Calculations on Ne (Im-3m) (at 1.5 GPa) with HSE06+D3 yield a ρ of 2.131 g/cm3. Experiment gives Ne (fcc, Fm-3m) at ambient pressure a density of 1.507 g/cm³ (0 K).
Calculations on cubic Ag₃PO₄ (P4̄3m) with r²SCAN yield a ρ of 6.091 g/cm3, an average nearest-neighbor distance ⟨dNN⟩ of 1.844 Å, a lattice parameter a of 4.850 Å and an average distance from the Ag site to its 4 nearest neighbors of 2.346 Å. As measured, Ag3PO4 (cubic, P-43n) has a density of 6.37 g/cm³ (298 K).
With r²SCAN, we obtain for tetragonal CaCuTe₂ (P4/mmm) a ρ of 5.435 g/cm3, an average nearest-neighbor distance ⟨dNN⟩ of 3.011 Å, a lattice parameter a of 4.266 Å, a c of 6.022 Å and an average distance from the Cu site to its 6 nearest neighbors of 3.015 Å.
With GGA-PBEsol, we obtain for Nb2FeZn (P4/mmm) a ρ of 8.692 g/cm3, an average nearest-neighbor distance ⟨dNN⟩ of 2.653 Å, a lattice parameter a of 2.856 Å, a c of 7.193 Å and an average distance from the Nb site to its 13 nearest neighbors of 2.796 Å.
With r²SCAN, we obtain for cubic Mn₃Ir (Pm3̄n) (remark: not the ground state) a ρ of 9.837 g/cm3, an average nearest-neighbor distance ⟨dNN⟩ of 2.543 Å, a lattice parameter a of 4.940 Å and an average distance from the Mn site to its 14 nearest neighbors of 2.870 Å. In experiments on Mn3Ir (L12 (AuCu3 type), Pm-3m), the density is 11070 kg/m³.
Calculations on murdochite-type Mg₆MnO₈ (under uniaxial strain of -1% in the [001] direction) with GGA-PBEsol yield a ρ of 3.750 g/cm3, an average nearest-neighbor distance ⟨dNN⟩ of 1.998 Å, a minimum first-shell distance around O of 1.906 Å, a longest O bond length in the first coordination shell of 2.104 Å and an average transverse strain of 0.240 %.
Calculations on rhombohedral CdSn₃Te₄ (R3̄m) with r²SCAN yield a ρ of 6.507 g/cm3, an average nearest-neighbor distance ⟨dNN⟩ of 3.132 Å, a lattice parameter a of 4.467 Å, a c of 86.74 Å and an average distance from the Te site to its 6 nearest neighbors of 3.150 Å.
Calculations on tetragonal Cd₃PtAu₂ (P4/mmm) with GGA-PBEsol yield a ρ of 14.46 g/cm3, an average nearest-neighbor distance ⟨dNN⟩ of 2.869 Å, a lattice parameter a of 3.019 Å, a c of 11.67 Å and an average distance from the Cd site to its 14 nearest neighbors of 3.069 Å.
Calculations on rhombohedral Sc₂PAlO₆ (R3) with r²SCAN yield a ρ of 3.593 g/cm3, an average nearest-neighbor distance ⟨dNN⟩ of 1.775 Å, a lattice parameter a of 5.086 Å, a c of 15.10 Å and an average distance from the P site to its 6 nearest neighbors of 2.273 Å.
Calculations on orthorhombic Ag₅Ge (Amm2) with r²SCAN yield a ρ of 9.736 g/cm3, an average nearest-neighbor distance ⟨dNN⟩ of 2.874 Å, a lattice parameter a of 4.743 Å, a b lattice parameter of 2.874 Å, a c of 15.31 Å and an average distance from the Ge site to its 12 nearest neighbors of 2.911 Å.
With rVV10, we obtain for monoclinic CH₃I (P2₁/c) a ρ of 3.001 g/cm3, an average nearest-neighbor distance ⟨dNN⟩ of 1.309 Å, a lattice parameter a of 4.362 Å, a b lattice parameter of 9.480 Å, a c of 8.049 Å and a conventional unit-cell parameter β of 109.3 °.
Calculations on rhombohedral MgFeCl₆ (R3̄) with r²SCAN yield a ρ of 2.801 g/cm3, an average nearest-neighbor distance ⟨dNN⟩ of 2.353 Å, a lattice parameter a of 6.036 Å, a c of 16.50 Å and an average distance from the Cl site to its 2 nearest neighbors of 2.417 Å.
Calculations on Ba3ScCo2O9 (P-3m1) with r²SCAN yield a ρ of 6.276 g/cm3, an average nearest-neighbor distance ⟨dNN⟩ of 2.105 Å, a lattice parameter a of 5.635 Å, a c of 6.914 Å and an average distance from the Co site to its 6 nearest neighbors of 1.941 Å.
With r²SCAN, we obtain for monoclinic Sn₆Ge₇C₃ (Pm) a ρ of 5.371 g/cm3, an average nearest-neighbor distance ⟨dNN⟩ of 2.283 Å, a lattice parameter a of 7.392 Å, a b lattice parameter of 4.240 Å, a c of 12.54 Å and a conventional unit-cell parameter β of 98.60 °.
With r²SCAN, we obtain for monoclinic CuCd₂InS₄ (Cm) a ρ of 4.728 g/cm3, an average nearest-neighbor distance ⟨dNN⟩ of 2.414 Å, a lattice parameter a of 14.98 Å, a b lattice parameter of 4.039 Å, a c of 6.966 Å and a conventional unit-cell parameter β of 117.7 °.
Calculations on tetragonal Cd₅SSe₃Te (I4mm) with r²SCAN yield a ρ of 6.688 g/cm3, an average nearest-neighbor distance ⟨dNN⟩ of 2.756 Å, a lattice parameter a of 4.050 Å, a c of 29.02 Å and an average distance from the Cd site to its 6 nearest neighbors of 2.880 Å.